Q: What does DFT-LDA give for antifluorite lithium sulfide (space group Fm3̄m)?
A: The electron band mass is 0.38 m₀.

Task: estimate the GGA-PBEsol result for InGa3P4 (space group P-4m2) (remark: doubtful).
Answer: electron band mass 0.10 m₀

Task: estimate the GGA-PBEsol result for CdMg₂N₂ (space group P3̄m1).
Answer: electron band mass 0.10 m₀

Task: estimate the r2SCAN meta-GGA result for CuAu-I Ga₀.₅Al₀.₅As.
Answer: electron band mass 0.16 m₀

Q: What does GGA-PBEsol give for NaN₃ (sodium azide) (space group R3̄m) (pressure: 2.5 GPa)?
A: The electron band mass is 1.42 m₀.

Q: What does GGA-PBEsol give for Li2ZrN2 (space group P-3m1) (+1.6% biaxial strain in the (0001) plane, other dimensions held)?
A: The electron band mass is 0.79 m₀.

Q: What does GGA-PBE give for SrMg₂N₂ (space group P3̄m1) ((0001) biaxial strain, ε = +0.8%)?
A: The electron band mass is 0.16 m₀.

Q: What does GGA-PBEsol give for Ca2PI (space group R-3m)?
A: The electron band mass is 0.43 m₀.

Task: estimate the SCAN result for cubic boron arsenide ((001) biaxial strain, ε = +3%).
Answer: electron band mass 0.30 m₀

Q: What does r²SCAN+rVV10 give for ordered Li₂Se₀.₂₅S₀.₇₅ (space group Pm3̄m)?
A: The electron band mass is 0.39 m₀.

Task: estimate the GGA-PBEsol result for K3AuO (space group Pm-3m).
Answer: electron band mass 0.34 m₀

Q: What does GGA-PBEsol give for FeAs₂ (iron diarsenide) (space group Pnnm) (uniaxial [100] strain of -3%) (remark: doubtful: the gap is so narrow that the bands may be inverted)?
A: The electron band mass is 1.77 m₀.